At the r²SCAN+rVV10 level, the 180° domain wall on (10-10) in wurtzite Al0.750Lu0.250N (the zigzag inversion boundary IDB*, one random arrangement of 216 sites) (remark: not checked against measurements) shows a γDW of 148 mJ/m² and an average domain wall migration barrier per unit area for a one-step advance of a flat wall of 409 mJ/m².
At the one-shot HSE06 on r²SCAN+rVV10 orbitals and geometries level, a free-standing (100) film of 2 cation layers cut from polar orthorhombic (Pca21) HfO2 (polar axis c, with 2 H2O taken up on each face per 25 Å² cell) (remark: this method missed its lab check; sensitive to the arrangement of H; the k-mesh can miss a band edge) shows an IE from the bulk valence band edge (two-face mean) of 6.85 eV.
According to r²SCAN+rVV10, the reaction HI(g) → I(surface) + 1/2 H2(g) on I-adsorbed Ag(111) (θ = 1.2 I/nm², initially adsorbate-free surface) (surface area of 0.86 nm² per cell) (remark: this method missed its lab check) has a mean ΔE_rxn from zero up to this coverage of -1.79 eV.
According to r²SCAN + Boltzmann transport, tetragonal InMg (P4/mmm, No. 123) (remark: this method missed its lab check) has an electrical resistivity due to phonon scattering at 673 K, current along a of 11.6 μΩ cm, a phonon-limited electrical resistivity along c at 673 K of 14.1 μΩ cm and an orientationally averaged phonon-limited resistivity at 673 K of 12.3 μΩ cm.
At the DFT (PBEsol) level, the polar o-phase of HfO2 (space group Pca2_1) doped with V at 12.5% of cation sites and charge-balanced by vacancies on 3.12% of cation sites (cell and ions relaxed to zero stress, single Hf27V4O64 SQS cell) (remark: not checked against measurements) shows an a lattice parameter of 5.273 Å, a cell parameter b of 4.974 Å and a unit-cell parameter c of 5.044 Å.
At the r2SCAN meta-GGA level, the inversion domain boundary of the type IDB* on (10-10) in hexagonal BN (P6_3mc, No. 186) (with a periodicity of 31 Å) (remark: not checked against measurements) shows a calculated BGN of 0.010 eV, a ΔEv relative to the perfect crystal of 0.004 eV and a ΔEc relative to the perfect crystal (positive = higher in energy) of -0.006 eV.
At the PBEsol on HSE06 geometries level, a Vac(O)-Vac(O) pair in cubic Y2O3 (charge +1, spin 1/2, about C2 symmetry, nucleus: Y with 4 O at 2.23 to 2.24 Å, with the most spin) shows a local spin population from Voronoi analysis of 0.197 electrons.
According to PBEsol on r²SCAN geometries, vacancy-assisted silver migration in tetragonal WSi2 (I4/mmm, No. 139) (substitutional on the W site, paired with a W vacancy, chemical potentials limited by the elemental phases or spontaneous vacancy formation, competing compounds neglected) (remark: the same calculation in r2SCAN missed its lab check; may not be converged with the cell's size; an upper bound; diffusion in real samples may be far faster) has an activation energy for diffusion including vacancy formation in the tungsten-rich limit of 9.75 eV and an activation energy for diffusion including vacancy formation in the silicon-rich limit of 8.41 eV.
According to r2SCAN meta-GGA, an O atom (bonded to 1 Ga and 2 Zn; 3.75 Å from the defect) at an O vacancy holding two H (charge +2; as one H on metal and a hydroxyl; the missing O was bonded to 1 Ga and 2 Zn; nearest metals Ga at 1.8 Å, Zn at 2.5 Å, Zn at 2.8 Å, In at 3.1 Å and Ga at 3.7 Å) in low-density amorphous structure of InGaZnO4 at 4.75 grams per cubic centimetre (remark: not checked against measurements; a learned potential made the glass; without the cell's charged background, about 0.2 eV higher per unit of positive charge; with the core hole its sign may differ) has an O 1s binding energy shift in the initial-state approximation, relative to the O mean in the pristine film of -0.14 eV and an initial-state O 1s core-level shift (CLS) from the same atom's binding energy in the pristine structure of 0.26 eV.
According to transition-state theory on HSE06-D3(BJ)//r²SCAN+rVV10 with a ωB97M-V cluster correction, the etch step (*O)3SiCl + H2O(g) → (*O)2SiCl(OH) + *OH (H2O breaking the Si-O back bond) on α-cristobalite SiO2(101) slab terminated by 4.9 single Si–OH groups per nm² of surface (simulation cell of 1.63 nm²) (remark: r2SCAN+rVV10 missed its lab check on barriers; a higher saddle may lie on the way) has a log10 of the reaction rate per free site in s⁻¹ from the gas phase at 1 Torr and 25 °C of -17.8, a log10 of the reaction rate per free site in s⁻¹ from the gas phase at 1 Torr and 250 °C of -9.3, a log10 of the reaction rate per free site in s⁻¹ from the gas phase at 1 Torr and 600 °C of -4.7, a log10(k/s⁻¹) for barrier crossing from the adsorbed state at 25 °C of -16.9, a log10(k/s⁻¹) for barrier crossing from the adsorbed state at 250 °C of -4.5 and a log10(k/s⁻¹) for barrier crossing from the adsorbed state at 600 °C of 2.0.
According to r2SCAN meta-GGA, an In atom (neighbours O at 2.08, 2.15, 2.16, 2.20, 2.23 and 2.28 Å; nearest metal In at 3.18 Å; 4.67 Å from the defect) at an O vacancy (charge +1; the missing O was bonded to 1 In and 3 Zn; nearest metals In at 1.8 Å, Zn at 1.9 Å, Zn at 2.2 Å, Zn at 2.6 Å and Zn at 3.3 Å) in In-Zn-O in the amorphous phase (In:Zn at. ratio 1:1) (remark: not checked against measurements; a learned potential made the glass; it may ionize in a larger cell; this method's Ga and In couplings were 30 to 70% too small in two measured radicals; the isotropic part lacks core polarization; this form is never the stable one in HSE06) has an A_iso(¹¹⁵In) of 81.1 MHz, an A_min(¹¹⁵In) (hyperfine principal value of smallest magnitude) of 76.8 MHz, an intermediate-magnitude principal value of the ¹¹⁵In hyperfine tensor of 77.8 MHz and a ¹¹⁵In A-tensor principal value (largest by absolute value) of 88.7 MHz.
Experimentally, Ni2Si (Pnma) has a work function of 4.94 eV. According to r²SCAN+rVV10//rev-vdW-DF2, orthorhombic Ni2Si(100) surface (Pnma, No. 62) (outer planes as cut: Ni/Si/Si/Ni at depths of 0.0/0.2/0.6/0.8 Å, axes: 5.0 × 3.7 × 7.0 Å) (remark: not checked against measurements) has a vacuum work function of 4.73 eV.
At the PBE0-D3(BJ)//ωB97X-D3(BJ) level, the gas-phase dissociative electron attachment e⁻ + RuH(CO)3 → Ru(CO)3 + H⁻ (remark: not checked against measurements) shows a thermochemical threshold Eth(0 K) of 2.00 eV.
At the RPBE//r²SCAN+rVV10 level, the reaction SiH3Cl(g) → SiH3* + Cl* (dissociative adsorption; the two halves go to facing atoms of two dimer rows) at whichever two nearby dimer atoms give the lowest path (bare Si and bare Si) on clean Si(001)-2x1 (A = 2.36 nm² per surface cell) (remark: not checked against measurements; a state with two lone dangling bonds may have a lower, spin-polarized form) shows an E(product) − E(separated reactants) of -1.20 eV.
At the ωB97X-D3(BJ) level, gaseous BHI⁻ (singlet, anion of: hydridoiodoboron) shows a Hirshfeld charge q(B) of -0.41 e, a Hirshfeld charge q(H) of -0.14 e and a Hirshfeld charge q(I) of -0.45 e.
According to optB88-vdW//r²SCAN+rVV10, the reaction N-H* + TaCl5 → N-TaCl4* + HCl on amorphous Si3N4 surface with 4.3 NH2 nm⁻² and 4.3 NH nm⁻² (A = 1.16 nm² per cell) (remark: not checked against measurements; its edge-sharing tetrahedra may be unusually reactive; one patch of a glass that a learned potential made; the slab has a lower form) has an energy of the separated products relative to the separated reactants of -0.73 eV.